Calculated properties

| Crystal | Case | Method | Remark | Result |
|---|---|---|---|---|
| γ-InSe (R3m) with Zn on 3.12% of the In sites (5.3×10²⁰ cm⁻³) | bulk layered crystal, periodic array of neutral dopants, site beside 3 Se and 1 In (in its layer's lower half, along z), at the undoped r2SCAN+rVV10 lattice, site symmetry 3m, no spin-orbit coupling | LAK on r2SCAN+rVV10 geometries | not checked against measurements; another form is close in energy, and other methods may prefer it | VBM position above EF 0.283 eV; EC − EF 1.383 eV |
| 2H-MoSe2 (P63/mmc) with a substitutional Hf_Mo density of 6.7×10²⁰ cm⁻³ (4.17% of the Mo sublattice) | bulk layered material, ordered neutral dopants, lattice constants fixed at pristine r2SCAN+rVV10 values, SOC neglected | r2SCAN on r2SCAN+rVV10 geometries | not checked against measurements | rigid-band EV − EF of the undoped host at the same hole density 0.402 eV; D(EF) for rigid bands of the pure host at matched hole density 8.7e+21 per eV per cm³ |
| γ-InSe (R3m) doped with P on 3.12% of the Se sites (5.3×10²⁰ cm⁻³) | no SOC, bulk layered, periodic neutral dopants at the undoped r2SCAN+rVV10 lattice constants, 3m site beside 3 In, lower half of the layer in z | r2SCAN on r2SCAN+rVV10 geometries | not checked against measurements; another form is close in energy, and other methods may prefer it | rigid-band EV − EF of the undoped host at the same hole density 0.312 eV; D(EF) for rigid bands of the pure host at matched hole density 2.9e+21 per eV per cm³ |
| P-4m2 phase of InAlP2 with cadmium substituted for 3.12% of its aluminum atoms (3.4×10²⁰ dopants per cm³) | neutral dopants arranged periodically in an ordered alloy, fixed undoped r2SCAN cell, without spin-orbit interaction | r²SCAN | not checked against measurements | rigid-band EV − EF of the undoped host at the same hole density 0.151 eV; D(EF) for rigid bands of the pure host at matched hole density 4.2e+21 per eV per cm³ |
| 2H-MoTe2 (P63/mmc) with a substitutional Ta_Mo density of 5.4×10²⁰ cm⁻³ (4.17% of the Mo sublattice) | bulk layered material, ordered neutral dopants, lattice constants fixed at pristine r2SCAN+rVV10 values, SOC neglected | r2SCAN on r2SCAN+rVV10 geometries | not checked against measurements; the sampled k-points may miss some valleys | VBM position above EF in the charged, jellium-compensated undoped cell with the same hole count 0.138 eV |
| AlP (F-43m) with Be on 1.56% of the Al sites (3.8×10²⁰ cm⁻³) | periodic array of neutral dopants, at the undoped r2SCAN lattice, no spin-orbit coupling | LAK on r2SCAN geometries | not checked against measurements | rigid-band EV − EF of the undoped host at the same hole density 0.080 eV; D(EF) for rigid bands of the pure host at matched hole density 7e+21 per eV per cm³ |
| F-43m GaSb with [Mg_Ga] = 1.1×10²¹ cm⁻³ (6.25% of Ga sites) | non-SOC calculation, ordered array of charge-neutral dopants, undoped r2SCAN+rVV10 cell parameters | HSE06 on r2SCAN geometries | not checked against measurements | VBM position above EF 0.359 eV; EC − EF 1.246 eV |
| zinc-doped GaAlAs2 (P-4m2) with [Zn_Al] = 1.4×10²¹ cm⁻³ (12.5% of that sublattice) | neutral dopants arranged periodically in an ordered alloy, fixed undoped r2SCAN cell, without spin-orbit interaction | r²SCAN | not checked against measurements | rigid-band EV − EF of the undoped host at the same hole density 0.287 eV; D(EF) for rigid bands of the pure host at matched hole density 7.6e+21 per eV per cm³ |
| γ-InSe (R3m) doped with P on 2% of the Se sites (3.4×10²⁰ cm⁻³) | no SOC, bulk layered, periodic neutral dopants at the undoped r2SCAN+rVV10 lattice constants, 3m site beside 3 In, lower half of the layer in z | TASK on r2SCAN+rVV10 geometries | not checked against measurements; another form is close in energy, and other methods may prefer it | VBM position above EF 0.211 eV; EC − EF 1.635 eV |
| F-43m AlSb host with cadmium incorporated at 1.56% of the aluminum lattice positions (2.7×10²⁰ cm⁻³) | non-SOC calculation, ordered array of charge-neutral dopants, undoped r2SCAN+rVV10 cell parameters | TASK on r2SCAN geometries | not checked against measurements | VBM position above EF 0.107 eV; EC − EF 2.126 eV |
| crystalline germanium (Fd-3m) with 6.8×10²⁰ cm⁻³ of vanadium impurities occupying 1.56% of the lattice sites | periodically doped with neutral impurities, r2SCAN cell parameters from before doping, excluding SOC, CB edge read at the L point | r²SCAN | not checked against measurements | VBM position above EF in the charged, jellium-compensated undoped cell with the same hole count 0.327 eV |
| F-43m AlAs with [Ge_As] = 1.4×10²¹ cm⁻³ (6.25% of As sites) | periodic charge-neutral doping, pristine r2SCAN lattice constants, SOC not included | r²SCAN | not checked against measurements | rigid-band EV − EF of the undoped host at the same hole density 0.228 eV; D(EF) for rigid bands of the pure host at matched hole density 9e+21 per eV per cm³ |
| Be-substituted cubic BN (F-43m) ([Be] = 5.3×10²¹ cm⁻³, 6.25% of B sites) | periodic charge-neutral doping, pristine r2SCAN lattice constants, SOC not included | r²SCAN | not checked against measurements | rigid-band EV − EF of the undoped host at the same hole density 0.505 eV; D(EF) for rigid bands of the pure host at matched hole density 1.6e+22 per eV per cm³ |
| 2H-MoTe2 (P63/mmc) with a substitutional Nb_Mo density of 2.6×10²⁰ cm⁻³ (2% of the Mo sublattice) | bulk layered material, ordered neutral dopants, lattice constants fixed at pristine r2SCAN+rVV10 values, SOC neglected | r2SCAN on r2SCAN+rVV10 geometries | not checked against measurements; the sampled k-points may miss some valleys | VBM position above EF 0.084 eV; EC − EF 0.948 eV |
| F-43m InSb host with magnesium incorporated at 1.56% of the indium lattice positions (2.3×10²⁰ cm⁻³) | non-SOC calculation, ordered array of charge-neutral dopants, undoped r2SCAN+rVV10 cell parameters | LAK on r2SCAN geometries | not checked against measurements | rigid-band EV − EF of the undoped host at the same hole density 0.126 eV; D(EF) for rigid bands of the pure host at matched hole density 2.8e+21 per eV per cm³ |
| F-43m BP with [C_P] = 2.7×10²¹ cm⁻³ (6.25% of P sites) | periodic charge-neutral doping, pristine r2SCAN lattice constants, SOC not included | HSE06 on r2SCAN geometries | not checked against measurements | VBM position above EF in the charged, jellium-compensated undoped cell with the same hole count 0.577 eV |
| P-4m2 phase of GaAlAs2 with silicon substituted for 3.12% of its arsenic atoms (6.8×10²⁰ dopants per cm³) | neutral dopants arranged periodically in an ordered alloy, fixed undoped r2SCAN cell, without spin-orbit interaction | TASK on r2SCAN geometries | not checked against measurements | rigid-band EV − EF of the undoped host at the same hole density 0.192 eV; D(EF) for rigid bands of the pure host at matched hole density 5.7e+21 per eV per cm³ |
| F-43m GaP with [Si_P] = 1.5×10²¹ cm⁻³ (6.25% of P sites) | periodic charge-neutral doping, pristine r2SCAN lattice constants, SOC not included | r²SCAN | not checked against measurements | rigid-band EV − EF of the undoped host at the same hole density 0.335 eV; D(EF) for rigid bands of the pure host at matched hole density 7.3e+21 per eV per cm³ |
| F-43m BAs with [Mg_B] = 2.3×10²¹ cm⁻³ (6.25% of B sites) | periodic charge-neutral doping, pristine r2SCAN lattice constants, SOC not included | LAK on r2SCAN geometries | not checked against measurements | VBM position above EF in the charged, jellium-compensated undoped cell with the same hole count 0.587 eV |
| F-43m SiGe with [Cd_Si] = 1.5×10²¹ cm⁻³ (6.25% of Si sites) | neutral dopants arranged periodically in an ordered alloy, fixed undoped r2SCAN cell, without spin-orbit interaction | TASK on r2SCAN geometries | not checked against measurements | rigid-band EV − EF of the undoped host at the same hole density 0.744 eV; D(EF) for rigid bands of the pure host at matched hole density 7e+21 per eV per cm³ |
| F-43m GaAs with [Hg_Ga] = 1.4×10²¹ cm⁻³ (6.25% of Ga sites) | periodic charge-neutral doping, pristine r2SCAN lattice constants, SOC not included | TASK on r2SCAN geometries | not checked against measurements | VBM position above EF in the charged, jellium-compensated undoped cell with the same hole count 0.362 eV |
| P-4m2 phase of InAlP2 with zinc substituted for 6.25% of its indium atoms (6.8×10²⁰ dopants per cm³) | neutral dopants arranged periodically in an ordered alloy, fixed undoped r2SCAN cell, without spin-orbit interaction | HSE06 on r2SCAN geometries | not checked against measurements | rigid-band EV − EF of the undoped host at the same hole density 0.219 eV; D(EF) for rigid bands of the pure host at matched hole density 6.5e+21 per eV per cm³ |
| GaSb (F-43m) with C on 6.25% of the Sb sites (1.1×10²¹ cm⁻³) | periodic array of neutral dopants, at the undoped r2SCAN+rVV10 lattice, no spin-orbit coupling | r²SCAN | not checked against measurements | rigid-band EV − EF of the undoped host at the same hole density 0.388 eV; D(EF) for rigid bands of the pure host at matched hole density 4.8e+21 per eV per cm³ |
| F-43m GaSb host with zinc incorporated at 3.12% of the gallium lattice positions (5.5×10²⁰ cm⁻³) | non-SOC calculation, ordered array of charge-neutral dopants, undoped r2SCAN+rVV10 cell parameters | LAK on r2SCAN geometries | not checked against measurements | rigid-band EV − EF of the undoped host at the same hole density 0.255 eV; D(EF) for rigid bands of the pure host at matched hole density 3.4e+21 per eV per cm³ |